Simulation summary

| compound | space group | functional | result |
|---|---|---|---|
| URh2Ge2 | I4/mmm, no. 139 | r²SCAN | n(Ge 4s) per atom summed over filled states 1.3; DOS-weighted average of E − EF over occupied Ge 4s states -9.75 eV; n(Ge 4p) per atom summed over filled states 2.7; DOS-weighted average of E − EF over occupied Ge 4p states -3.99 eV |
| Sr3ZnIrO6 | C2/c, no. 15 | r2SCAN shifted to the HSE06 gap | photon energy at which the direct absorption coefficient reaches 10 μm⁻¹ 1.76 eV; η_max of an ideal 0.5 μm thick solar cell (direct transitions only) 23.0 % |
| Rb2Pm2PaS6 | C2/m | r2SCAN+rVV10 | Pa site magnetic moment without 4f moments 0.89 μ_B |
| NaAgF3 | P21/c, no. 14 | r2SCAN shifted to the HSE06 gap | static index of refraction (electronic only) 1.86; high-frequency dielectric constant 3.47; n(589 nm) 2.12; optical anisotropy Δn in the long-wavelength limit 0.362; birefringence value (Δn) at λ = 589 nm 0.644; photon energy at which the direct absorption coefficient reaches 1 μm⁻¹ 2.71 eV |
| HfTi2Nb2 | P21/m, no. 11 | r²SCAN | 5d-projected local density of states at the Fermi level per eV per hafnium atom 0.65; 3d-projected local density of states at the Fermi level per eV per titanium atom 0.90; 4d-projected local density of states at the Fermi level per eV per niobium atom 0.82 |
| LiMg2NpO6 | R3, no. 146 | r²SCAN | ΔE to next CB 0.84 eV; hole effective mass 2.7 m₀; effective hole mass for density of states calculations 10 m₀; valence band effective density of states Nv at 300 K 8.4e+20 cm⁻³; energy spacing of the two uppermost valence bands 0.15 eV |
| Rb3Au3Sb2 | R-3m, no. 166 | r2SCAN+rVV10 | nearest-neighbour bond length d(Au–Sb) 2.67 Å; nearest-neighbour Rb–Rb distance 3.49 Å; nearest-neighbour bond length d(Rb–Sb) 3.59 Å |
| ScHf4Al | C2/m, no. 12 | r²SCAN | Drude plasma energy ħΩ_p 2.89 eV; rms electron group velocity at EF 3.08 ×10⁵ m/s; electrical resistivity times electron MFP 19.3 ×10⁻¹⁶ Ω m²; lowest plasma frequency ωp 2.29 eV; Drude plasma energy (maximum over directions) 3.55 eV; ρλ product along the best axis 13.4 ×10⁻¹⁶ Ω m² |
| La2NiPdCu | P21/m, no. 11 | r²SCAN | reflectivity at 450 nm 50 %; reflectivity at 550 nm 51 %; reflectivity at 633 nm 52 %; reflectivity at 650 nm 52 % |
| Gd2(CO3)3 | I213, no. 199 | r²SCAN | m*_DOS (electrons) 45 m₀; conduction band effective density of states Nc at 300 K 7.6e+21 cm⁻³; E(next same-spin CB) − E(lowest CB) 0.00 eV; E_CBM(opposite spin) − E_CBM 1.39 eV; hole effective mass 15 m₀; effective hole mass for density of states calculations 14 m₀ |
| BaFeCoP2 | I-4m2, no. 119 | r²SCAN | volume dependence of the magnetic moment, ∂ln m/∂ln V 3.15; inverse volume compressibility 67.6 GPa |
| LuCmV2O8 | I-4m2, no. 119 | r²SCAN | ab-plane hole mass 13 m₀; effective mass of holes in the c direction 6.3 m₀ |